{"formula": "orthorhombic TiNiSi", "sg": "Pnma", "xc": "GGA-PBEsol", "maximum distance from Ni to its first-shell neighbors [angstrom]": 2.867}
{"formula": "Na2NiO2", "sg": "No. 71", "case": "+3% uniaxial deformation along [100]", "xc": "GGA-PBEsol", "maximum distance from Ni to its first-shell neighbors [angstrom]": 1.894, "mean ε_trans [%]": -0.532}
{"formula": "FeB-type YNi", "sg": "Pnma", "case": "+1.5% biaxial strain in the (100) plane", "xc": "GGA-PBEsol", "maximum distance from Ni to its first-shell neighbors [angstrom]": 2.517, "ε_⊥ (normal to the (100) plane) [%]": -1.869}
{"formula": "Ti7NiSi8", "sg": "No. 6", "case": "-2.25% (001) biaxial strain", "xc": "GGA-PBEsol", "maximum distance from Ni to its first-shell neighbors [angstrom]": 2.462, "ε_⊥ (normal to the (001) plane) [%]": 1.910}
{"formula": "RuCo2NiSi8", "sg": "No. 12", "case": "at p = 6 GPa", "xc": "GGA-PBE", "maximum distance from Ni to its first-shell neighbors [angstrom]": 2.357, "change in cell volume [%]": -3.213}
{"formula": "Pt2Ni2GeSi3", "sg": "Pm", "case": "-0.8% biaxial strain in the (001) plane", "xc": "GGA-PBEsol", "maximum distance from Ni to its first-shell neighbors [angstrom]": 2.947, "ε_⊥ (normal to the (001) plane) [%]": 0.886}
{"formula": "MnNiF4", "sg": "No. 65", "case": "+0.75% (100) biaxial strain", "xc": "GGA-PBEsol", "maximum distance from Ni to its first-shell neighbors [angstrom]": 2.036, "ε_⊥ (normal to the (100) plane) [%]": -0.443}
{"formula": "MnFePdNi5", "sg": "Immm", "case": "-1.2% biaxial strain in the (010) plane", "xc": "GGA-PBEsol", "maximum distance from Ni to its first-shell neighbors [angstrom]": 2.553, "ε_⊥ (normal to the (010) plane) [%]": 0.907}
{"formula": "Co3Ni2Si10", "sg": "Immm", "case": "-1% biaxial strain in the (001) plane", "xc": "r²SCAN", "maximum distance from Ni to its first-shell neighbors [angstrom]": 2.355, "ε_⊥ (normal to the (001) plane) [%]": 0.753}
{"formula": "RuPdNi2Ge4", "sg": "No. 6", "case": "-1.5% (001) biaxial strain", "xc": "GGA-PBEsol", "maximum distance from Ni to its first-shell neighbors [angstrom]": 2.619, "ε_⊥ (normal to the (001) plane) [%]": 1.672}
{"formula": "FeNiP2Br2", "sg": "No. 6", "case": "at p = 3 GPa", "xc": "GGA-PBEsol", "maximum distance from Ni to its first-shell neighbors [angstrom]": 2.442, "change in cell volume [%]": -3.618}
{"formula": "Ni2InSb", "sg": "No. 31", "case": "+0.75% uniaxial deformation along [010]", "xc": "GGA-PBE", "maximum distance from Ni to its first-shell neighbors [angstrom]": 2.973}
{"formula": "rammelsbergite (NiAs2)", "case": "+2.4% (001) biaxial strain", "xc": "GGA-PBEsol", "maximum distance from Ni to its first-shell neighbors [angstrom]": 2.385, "ε_⊥ (normal to the (001) plane) [%]": -2.521}
{"formula": "WNiSi", "sg": "No. 38", "case": "at p = 3 GPa", "xc": "GGA-PBEsol", "maximum distance from Ni to its first-shell neighbors [angstrom]": 2.753, "change in cell volume [%]": -1.071}
{"formula": "NaNiSe2", "sg": "No. 15", "case": "-1% (001) biaxial strain", "xc": "GGA-PBEsol", "maximum distance from Ni to its first-shell neighbors [angstrom]": 2.316, "ε_⊥ (normal to the (001) plane) [%]": 0.995}
{"formula": "Ir5Ni3Ge4", "sg": "No. 25", "case": "at p = 6 GPa", "xc": "GGA-PBEsol", "maximum distance from Ni to its first-shell neighbors [angstrom]": 3.076, "change in cell volume [%]": -2.320}
{"formula": "Hf2CoNi3Si4", "sg": "No. 21", "case": "-2.25% (100) biaxial strain", "xc": "GGA-PBE", "maximum distance from Ni to its first-shell neighbors [angstrom]": 2.249, "ε_⊥ (normal to the (100) plane) [%]": 2.244}
{"formula": "PtNi3Ge4", "sg": "No. 6", "case": "+2.25% (100) biaxial strain", "xc": "GGA-PBEsol", "maximum distance from Ni to its first-shell neighbors [angstrom]": 2.947, "ε_⊥ (normal to the (100) plane) [%]": -2.279}
{"formula": "Pd3Ni3GeSi2", "sg": "No. 6", "case": "+1.5% uniaxial deformation along [100]", "xc": "GGA-PBEsol", "maximum distance from Ni to its first-shell neighbors [angstrom]": 2.835, "mean ε_trans [%]": -0.635}
{"formula": "Ru2PtNi", "sg": "No. 10", "case": "at p = 6 GPa", "xc": "GGA-PBE", "maximum distance from Ni to its first-shell neighbors [angstrom]": 2.674, "change in cell volume [%]": -2.122}
{"formula": "MnFePtNi", "sg": "No. 25", "case": "+3% (010) biaxial strain", "xc": "GGA-PBE", "remark": "doubtful", "maximum distance from Ni to its first-shell neighbors [angstrom]": 2.851, "ε_⊥ (normal to the (010) plane) [%]": -3.739}
{"formula": "Ag5NiSn2", "sg": "Pmm2", "xc": "DFT-LDA", "maximum distance from Ni to its first-shell neighbors [angstrom]": 2.949}
{"formula": "Pt2Ni6GeSi7", "sg": "No. 6", "case": "at p = 10 GPa", "xc": "GGA-PBE", "maximum distance from Ni to its first-shell neighbors [angstrom]": 2.799, "change in cell volume [%]": -5.253}
{"formula": "Co3NiSi8", "sg": "No. 47", "case": "+2% (001) biaxial strain", "xc": "GGA-PBEsol", "maximum distance from Ni to its first-shell neighbors [angstrom]": 2.344, "ε_⊥ (normal to the (001) plane) [%]": -1.705}